First-principles data

- ordered Hf0.5Zr0.5O2 (Pc, monoclinic), nearest-neighbor N_O–Sc_Hf pair, polar orthorhombic phase, Hf and Zr in alternate (001) planes, charge +1, at a 3-fold site of O, C1 symmetry: r²SCAN d(N–O) at the defect 1.400 Å, total spin moment m_spin 1 μ_B